DFT results

formula & space group & theory & r2SCAN electron-phonon resistivity at room temperature in the lowest-resistivity direction, including any SOC correction [uOhm cm] \\
\hline
monoclinic Ga$_{3}$NiZr$_{2}$ & Cm & r²SCAN & 30.22 \\